Task: estimate the r2SCAN+rVV10 result for Ba2YSb3Te8 (space group P21/m, #11).
Answer: εs 38.6

Q: What does r2SCAN+rVV10 give for BeGaAsTe (space group P3m1)?
A: The εs is 10.4.